DFT results

crystal & symmetry & system & functional & remark & ¹⁴N quadrupole coupling constant e²qQ/h [MHz] & net spin within the atom's Voronoi cell [electrons] \\
\hline
sinoite (disilicon dinitride oxide) & - & vacant N site (VN), charge 0, spin 1/2, about C1 symmetry, nucleus: N with 3 Si at 1.71 to 1.73 Å, 1.72 Å from the atom with the most spin & r2SCAN on HSE06 geometries & a lower, rearranged state exists; the state is in doubt & -1.95 & 0.036 \\
aluminium nitride & - & N self-interstitial ($\mathrm{N_{i}}$), charge +2, spin 1/2, about C1 symmetry, nucleus: N with 1 N at 1.19 Å and 2 Al at 1.95 to 1.99 Å, part of the defect, 1.19 Å from the atom with the most spin & r2SCAN on HSE06 geometries & - & 4.80 & 0.267 \\
β-Si3N4 & P63/m & interstitial N, charge 0, spin 1/2, about Cs symmetry, nucleus: N with 3 Si at 1.71 to 1.74 Å, 2.73 Å from the atom with the most spin, mean of 2 alike & r2SCAN on HSE06 geometries & - & -2.08 & 0.014 \\
gallium mononitride & - & Cr at the Ga position (CrGa), charge +1, spin 1, about C3v symmetry, nucleus: N with 1 Cr at 1.88 Å and 3 Ga at 1.99 Å, 1.88 Å from the atom with the most spin, mean of 4 alike & r2SCAN on HSE06 geometries & - & 0.07 & -0.013 \\
c-boron nitride & - & nitrogen–boron divacancy (VN–VB), charge +2, spin 1, about C3v symmetry, nucleus: N with 4 B at 1.56 to 1.58 Å, 2.47 Å from the atom with the most spin, mean of 3 alike & r2SCAN on HSE06 geometries & - & 0.17 & 0.035 \\
alpha-quartz silicon(IV) oxide & P3$_{2}$21, trigonal & N-C pair (NO–CO), charge 0, spin 1/2, about C1 symmetry, nucleus: N with 1 C at 1.45 Å and 2 Si at 1.75 to 1.76 Å, part of the defect, 1.45 Å from the atom with the most spin & r2SCAN on HSE06 geometries & - & 3.12 & 0.171 \\
InGaZnO4 & P2/m & N on O's site next to Sn on Ga's site, Ga and Zn ordered in rows, charge +1, spin 1/2, on the O site with 2 Ga and 2 Zn at a mean 2.03 Å, about C1 symmetry, nucleus: N with 1 Ga at 1.92 Å, 1 Zn at 1.98 Å and 1 Sn at 2.03 Å, part of the defect and with the most spin & r2SCAN on HSE06 geometries & - & 3.81 & 0.792 \\